DFT results

The vacancy–S complex ($\mathrm{Va_{Ga}}$–$\mathrm{S_{N}}$) in gallium nitride (GaN) (charge 0, spin 1, about C1 symmetry, nucleus: Ga with 4 N at 1.92 to 1.95 Å, 1.93 Å from the atom with the most spin) was studied in HSE (remark: the isotropic part lacks core polarization), where its ⁶⁹Ga principal hyperfine coupling constant (smallest in magnitude) equals -49.9 MHz, its gallium-69 hyperfine parameter along the principal axis of second-strongest coupling equals -51.0 MHz and its largest-magnitude principal value of the ⁶⁹Ga hyperfine tensor equals -51.8 MHz. Within HSE, the Mg–C complex ($\mathrm{Mg_{B}}$–$\mathrm{C_{N}}$) in boron nitride (BN) [F-43m] (charge -1, spin 1/2, about C3v symmetry, nucleus: B with 4 N at 1.56 to 1.57 Å, 2.71 Å from the atom with the most spin, mean of 3 alike) is found to have an e²qQ/h for ¹¹B of 0.07 MHz, a Voronoi atomic spin population ρ of -0.001 electrons and a local p-channel spin population (PAW-sphere projection) of -0.001 electrons. The 72 In atoms in In$_{2}$O$_{3}$ with an amorphous structure (no defects, quench #7) was studied in LAK on r2SCAN geometries (remark: such values missed their lab check, which had only other elements; a learned potential made the glass), where its mean absolute C_Q(¹¹⁵In) (all sites) equals 201 MHz, its magnitude of the ¹¹⁵In quadrupole coupling constant C_Q averaged over the 6 atoms with 4 O nearest neighbors equals 246 MHz, its magnitude of the ¹¹⁵In quadrupole coupling constant C_Q averaged over the 32 atoms with 5 O nearest neighbors equals 223 MHz and its magnitude of the ¹¹⁵In quadrupole coupling constant C_Q averaged over the 34 atoms with 6 O nearest neighbors equals 172 MHz. Within HSE06 ΔSCF on r2SCAN geometries, a Ga atom (neighbours O at 1.85, 1.85 and 1.92 Å; H at 1.54 Å; nearest metal Ga at 3.08 Å; 1.54 Å from the defect) at an O vacancy holding two H (charge 0; as two H on metals; the missing O was bonded to 2 Ga and 1 Zn; nearest metals Ga at 1.7 Å, Ga at 2.9 Å, Ga at 3.1 Å, Zn at 3.6 Å and Ga at 3.7 Å) in amorphous oxide of Ga and Zn in the atomic ratio 1:1 (remark: not checked against measurements; a learned potential made the glass; includes a lasting rearrangement of the glass) is found to have a ΔE$_{B}$(Ga 2p) with respect to the pristine-film Ga average of -0.25 eV. A Zn atom (bonded to 4 O; 3.17 Å from the defect) at interstitial H (charge -1; as a hydroxyl; nearest metals Zn at 2.3 Å, In at 2.6 Å, Ga at 2.8 Å, In at 2.9 Å and Zn at 3.0 Å) in amorphous In-Ga-Zn oxide (In:Ga:Zn = 5:1:3) was studied in LAK on r2SCAN geometries (remark: such values missed their lab check; a learned potential made the glass; it may ionize in a larger cell; metals trap two of the electrons, and in HSE06 such forms are almost never as stable as charge +1), where its ⁶⁷Zn quadrupolar coupling constant C_Q equals -14.0 MHz. The vacancy–Nb complex ($\mathrm{Va_{O}}$–$\mathrm{Nb_{Hf}}$) in baddeleyite-type hafnium oxide (charge -1, spin 1, on the O site with 4 Hf at a mean 2.20 Å, about C1 symmetry, nucleus: Hf with 7 O at 2.04 to 2.28 Å, 3.32 Å from the atom with the most spin) was studied in DD-PBE0 on HSE06 geometries, where its Voronoi atomic spin population ρ equals 0.005 electrons. Within HSE06 ΔSCF, an O atom (bonded to 4 Hf at 2.16 to 2.22 Å; 4.1 Å from the defect's centre; 3.5 Å into the amorphous HfO2 from the interface) at an O vacancy (charge 0; 1.0 Å into the amorphous HfO2 from the interface) in a stack of Si(001)–HfO$_{2}$ interface (remark: atoms' shifts narrowly missed their lab check; one small model of the interface) is found to have a change in the same atom's O 1s binding energy on introducing the defect of 0.02 eV. Within HSE, a W substitutional on Al in aluminum nitride (AlN) (charge -1, spin 2, about Cs symmetry, nucleus: N with 3 Al at 1.83 to 1.86 Å and 1 W at 2.16 Å, 2.16 Å from the atom with the most spin, mean of 2 alike) (remark: sensitive to the k-mesh) is found to have an isotropic part of the nitrogen-14 hyperfine tensor of 2.99 MHz, an axial part b of the ¹⁴N hyperfine interaction (A∥ = a$_{iso}$ + 2b) of -0.44 MHz, a Voronoi atomic spin population ρ of 0.155 electrons, an atomic s spin population ρ$_{s}$ (PAW sphere) of 0.004 electrons and a local p-channel spin population (PAW-sphere projection) of 0.051 electrons. amorphous In-Zn oxide (In:Zn = 1:1) (defect-free) was studied in r2SCAN ΔSCF (remark: such values missed their lab check; a learned potential made the glass), where its highest value over 7 quenched samples of the change in the mean O 1s less Zn 2p binding-energy difference relative to crystalline ZnO equals -0.45 eV and its 1σ scatter of the shift in mean BE(O 1s) − mean BE(Zn 2p) over 7 quenched structures equals 0.05 eV. the gas-phase dissociative electron attachment e⁻ + CrO2(OH)(OiPr) → CrO2(OH)⁻ + OiPr was studied in PBE0-D3(BJ)//ωB97X-D3(BJ) (remark: not checked against measurements; the double hybrid and the other functionals disagree), where its thermochemical threshold at 0 K equals 0.29 eV. Within transition-state theory on rev-vdW-DF2//r2SCAN+rVV10, the etch step (*Ge)GeH(OH)2 + HF(g) + H2O(g) → *GeH + GeHF(OH)2(g) + H2O(g) (HF breaking the last Ge-Ge back bond, with H2O as the proton's relay) on Ge(111) with a monolayer of H (one on each outermost Ge atom) (A$_{cell}$ = 1.25 nm²) (remark: r2SCAN+rVV10 missed its lab check on barriers) is found to have a decadic logarithm of the barrier-crossing rate constant in s⁻¹ from the adsorbed state at 25 °C of -13.9, a decadic logarithm of the barrier-crossing rate constant in s⁻¹ from the adsorbed state at 250 °C of -2.3 and a decadic logarithm of the barrier-crossing rate constant in s⁻¹ from the adsorbed state at 600 °C of 3.8. Mn at an interstitial site in niobium carbide (NbC) [Fm-3m] was studied in r²SCAN (remark: not checked against measurements), where its solution energy of Mn relative to bulk Mn equals 4.94 eV. Within r²SCAN, a Ga atom (bonded to 4 O; 3.65 Å from the defect) at an O vacancy (charge 0; the missing O was bonded to 2 Ga and 1 Zn; nearest metals Ga at 1.2 Å, Ga at 1.6 Å, Zn at 2.5 Å, Ga at 3.1 Å and Ga at 3.3 Å) in amorphous oxide of Ga and Zn in the atomic ratio 5:1 (remark: not checked against measurements; a learned potential made the glass; with the core hole its sign may differ) is found to have an initial-state chemical shift of the Ga 1s binding energy from its mean in the defect-free film of -0.36 eV and a Ga 1s binding energy shift in the initial-state approximation, relative to the same atom without the defect of -0.07 eV. Within r²SCAN, an unsupported 0.63-nm-thick nanosheet with (100) faces, made of Cu$_{3}$Al intermetallic [Pmmn] (a shorter than b, 3 atomic layers, 300 K, current along [001]) (remark: not checked against measurements) is found to have a ballistic conductance per width G/W at -0.2 eV relative to the Fermi level of 8.03 G₀/nm, a ballistic conductance per width G/W at -0.1 eV relative to the Fermi level of 8.07 G₀/nm, a ballistic conductance per width G/W at +0.1 eV relative to the Fermi level of 7.72 G₀/nm and a ballistic conductance per width G/W at +0.2 eV relative to the Fermi level of 7.72 G₀/nm. Within PBEsol with spin–orbit coupling + Landauer transport, Mg impurity at the bcc W Σ5 (210)[001] symmetric tilt GB (substitutional (W replaced), solute loading 1.11 atoms per nm²) (remark: the same calculation in r2SCAN missed its lab check on pure metals' clean boundaries; may not be converged) is found to have a segregation-induced change in GB specific resistance of 0.11 fΩ m², a specific resistance (resistance × area) of 1.70 fΩ m², a mean electron reflectance of 57.4 % and an area-normalised Landauer conductance, G/A of 0.3377 ×10¹⁵ S/m². near-interface N vacancy in SiO$_{2}$/GaN(1-100) (3.3 Å from interface 1 on the GaN side, site with 4 Ga neighbors) was studied in HSE (remark: one site in one model; this method missed its lab check), where its effective U for charge state +2 equals -0.08 eV, its effective U for charge state +1 equals 2.49 eV and its effective U for charge state 0 equals 0.03 eV.